Simulation summary

HSE06-D3(BJ)//r2SCAN+rVV10 run on clean GaP(001) (2×4) surface reconstructed with mixed dimers, reaction PH2C(CH3)3(g) → PHC(CH3)3* + H* (dissociative adsorption; PHC(CH3)3 goes to the Ga atom and H to the P atom) at the two atoms of one dimer (bare Ga and bare P), 2.36 nm² cell (remark: r2SCAN+rVV10 missed its lab check on barriers) finished: energy barrier relative to the adsorbed reactants = 1.12 eV, transition state energy ETS referenced to the non-interacting reactants = -0.09 eV, reverse barrier height = 1.06 eV
HSE06-D3(BJ)//r2SCAN+rVV10 run on (101)-oriented alpha-cristobalite SiO2 with a silanol number of 4.9 OH/nm2 (all single silanols), reaction O-H* + B(NMe2)3 → O-B(NMe2)2* + HNMe2 (first ligand exchange), 1.63 nm² cell (remark: r2SCAN+rVV10 missed its lab check on barriers; a lower path may exist) finished: energy barrier relative to the adsorbed reactants = 0.61 eV, transition state energy ETS referenced to the non-interacting reactants = -0.20 eV, ΔE‡_rev (adsorbed products → TS) = 0.49 eV, overall energy barrier including desorption (largest rise from any state to a subsequent one) = 0.61 eV
r2SCAN on r2SCAN+rVV10 geometries run on amorphous-phase GeSe, reaction Ge-Ge + NH3 → Ge-NH2 + H-Ge of one molecule with one Ge-Ge bond, mean over 3 typical bonds (remark: barely checked against measurements; a learned potential made the glass; probably about 0.2 eV too low, to judge by coupled cluster on molecules; many such bonds gave no path; at some sites the attacked bond doesn't fully break; at some sites it includes the molecule's move from another atom, where it may react more easily) finished: energy barrier relative to the most stable pre-reaction complex at the bond = 2.00 eV
PBE0-D3(BJ) on r2SCAN+rVV10 geometries run on hydrogen-free a-SiOC containing 9 at.% carbon (Si42C10O64 cell), reaction Si-O + CH3OH → Si-OCH3 + H-O of one molecule with one Si-O bond, mean over 3 typical bonds (remark: barely checked against measurements; the glass is a bond-switching model; probably about 0.2 eV too low, to judge by coupled cluster on molecules; at some sites it includes the molecule's move from another atom, where it may react more easily) finished: energy barrier relative to the most stable pre-reaction complex at the bond = 2.26 eV
r2SCAN+rVV10 run on (0001)-oriented α-Al2O3 with a hydroxylated surface, 15.3 bridge-bonded OH per nm², reaction O-H* + V(NMe2)4 → O-V(NMe2)3* + HNMe2 (first ligand exchange), 1.37 nm² cell (remark: this method missed its lab check on barriers) finished: activation barrier relative to the adsorbed state = 1.18 eV, relative energy of the transition state (zero = separated reactants) = 0.37 eV, ΔE‡_rev (adsorbed products) = 1.70 eV, overall energy barrier including desorption (largest rise from any state to a later one) = 1.18 eV
r2SCAN+rVV10 run on β2(2×4) GaAs (001) slab with an otherwise bare surface, reaction H2(g) + CH3* → H* + CH4(g) (exchange with a surface group; the molecule's H atom bonds to the surface group's C atom, and the rest of the molecule stays on the surface) at a surface Ga atom at the trench's edge, a neighbouring As bears H, 2.55 nm² cell (remark: not checked against measurements) finished: activation barrier relative to the adsorbed state = 1.44 eV, relative energy of the transition state (zero = separated reactants) = 1.35 eV, ΔE‡_rev (adsorbed products) = 1.38 eV, overall energy barrier including desorption (largest rise from any state to a later one) = 1.44 eV
rev-vdW-DF2//r2SCAN+rVV10 run on (0001) surface of β-Si3N4 with 6.0 NH2 nm⁻² and 6.0 NH nm⁻², etch step (*N)2(*NH)SiF + HF(g) + NH3(g) → (*N)2SiF2···*NH2 + NH3(g) (HF adding across the Si-N back bond (to *NH), with NH3 as the proton's relay), 1.50 nm² cell (remark: r2SCAN+rVV10 missed its lab check on barriers) finished: activation barrier relative to the adsorbed state = 1.54 eV, apparent activation barrier relative to the separated reactants = 0.36 eV, reverse barrier from an intermediate = 0.86 eV, overall barrier including desorption (largest rise from any state to a later one) = 1.54 eV
ωB97M-V//r2SCAN+rVV10 run on otherwise adsorbate-free GaN(10-10) surface, reaction N2H4(g) + Cl* → N2H3* + HCl(g) (exchange with a surface group; the molecule's H atom bonds to the surface group's Cl atom, and the rest of the molecule stays on the surface) at a surface Ga atom, a neighbouring N bears H, 1.32 nm² cell (remark: not checked against measurements; a lower path may exist; the products lie above the transition state; the saddle covers only part of the step; the saddle may be that of another motion) finished: activation barrier relative to the adsorbed state = 1.72 eV, relative energy of the transition state (zero = separated reactants) = -0.59 eV, overall energy barrier including desorption (largest rise from any state to a later one) = 2.77 eV